- a-GaZnO (Ga:Zn = 1:1), 11 O atoms (those within 4 Å of the defect) at interstitial H (charge -1; as H on metal; nearest metals Ga at 1.5 Å, Zn at 2.1 Å, Ga at 2.7 Å, Zn at 2.9 Å and Ga at 3.1 Å): DFT-r2SCAN (remark: not checked against measurements; a learned potential made the glass; usually not the lowest form at this charge; without the cell's charged background, about 0.2 eV higher per unit of positive charge) mean initial-state O 1s binding-energy shift (relative to the same atoms without the defect) -0.27 eV
- amorphous In-Ga-Zn oxide (In:Ga:Zn = 3:2:1), 14 O atoms (those within 4 Å of the defect) at interstitial H (charge -1; as H on metal; nearest metals In at 1.8 Å, Ga at 2.0 Å, Zn at 2.0 Å, Ga at 2.8 Å and Ga at 3.1 Å): DFT-r2SCAN (remark: not checked against measurements; a learned potential made the glass; usually not the lowest form at this charge; without the cell's charged background, about 0.2 eV higher per unit of positive charge) mean initial-state O 1s binding-energy shift (relative to the same atoms without the defect) 0.02 eV
- a-InGaO (In:Ga = 1:5), 12 non-hydroxyl O atoms (those within 4 Å of the defect) at interstitial H (charge -1; as a hydroxyl; nearest metals Ga at 2.4 Å, In at 2.6 Å, Ga at 2.7 Å, Ga at 2.9 Å and Ga at 2.9 Å): DFT-r2SCAN (remark: not checked against measurements; a learned potential made the glass; metals trap two of the electrons, and in HSE06 such forms are almost never as stable as charge +1; without the cell's charged background, about 0.2 eV higher per unit of positive charge) mean initial-state O 1s binding-energy shift (relative to the same atoms without the defect) -0.08 eV
- In-Ga-Zn oxide (amorphous, 3:1:1 metal atomic ratio), 12 O atoms (those within 4 Å of the defect) at an O vacancy (charge 0; the missing O was bonded to 3 In and 1 Zn; nearest metals In at 2.0 Å, In at 2.1 Å, Zn at 2.5 Å, In at 2.7 Å and Zn at 2.9 Å): DFT-r2SCAN (remark: not checked against measurements; a learned potential made the glass; it may ionize in a larger cell) mean initial-state O 1s binding-energy shift (relative to the same atoms without the defect) 0.00 eV
- a-InGaO (In:Ga = 2:1), 11 O atoms (those within 4 Å of the defect) at interstitial H (charge -1; as H on metal; nearest metals Ga at 1.7 Å, In at 1.9 Å, In at 2.9 Å, In at 3.2 Å and Ga at 3.6 Å): DFT-r2SCAN (remark: not checked against measurements; a learned potential made the glass; usually not the lowest form at this charge; without the cell's charged background, about 0.2 eV higher per unit of positive charge) mean initial-state O 1s binding-energy shift (relative to the same atoms without the defect) -0.07 eV
- a-InZnO (In:Zn = 1:2), 11 O atoms (those within 4 Å of the defect) at an O vacancy (charge +2; the missing O was bonded to 1 In and 3 Zn; nearest metals Zn at 2.0 Å, Zn at 2.1 Å, Zn at 2.5 Å, In at 2.8 Å and In at 2.9 Å): DFT-r2SCAN (remark: not checked against measurements; a learned potential made the glass; includes a lasting rearrangement of the glass; without the cell's charged background, about 0.2 eV higher per unit of positive charge) mean initial-state O 1s binding-energy shift (relative to the same atoms without the defect) 0.33 eV
- a-InZnO (In:Zn = 2:1), 20 O atoms (those within 4 Å of the defect) at an O vacancy with one H 3.8 Å away (charge -1; as H on metal; the missing O was bonded to 3 In and 1 Zn; the metals nearest to the vacant site are Zn at 1.8 Å, In at 1.8 Å, In at 2.2 Å, Zn at 2.9 Å and In at 3.2 Å): DFT-r2SCAN (remark: not checked against measurements; a learned potential made the glass; it may ionize in a larger cell; metals trap two of the electrons, and in HSE06 such forms are almost never as stable as charge +1; without the cell's charged background, about 0.2 eV higher per unit of positive charge) mean initial-state O 1s binding-energy shift (relative to the same atoms without the defect) 0.01 eV
- amorphous In-Ga-Zn oxide (In:Ga:Zn = 2:1:2), 91 O atoms, defect-free, quenched sample 7: DFT-r2SCAN (remark: not checked against measurements; a learned potential made the glass) mean initial-state O 1s binding-energy shift (of the 6 bonded to 3 In and 1 Zn, relative to the mean of all) 0.06 eV, mean initial-state O 1s binding-energy shift (of the 8 bonded to 1 In, 1 Ga and 1 Zn, relative to the mean of all) -0.18 eV, mean initial-state O 1s binding-energy shift (of the 12 bonded to 1 In, 1 Ga and 2 Zn, relative to the mean of all) 0.27 eV, mean initial-state O 1s binding-energy shift (of the 5 bonded to 1 In and 2 Zn, relative to the mean of all) -0.30 eV, mean initial-state O 1s binding-energy shift (of the 8 bonded to 1 In and 3 Zn, relative to the mean of all) -0.02 eV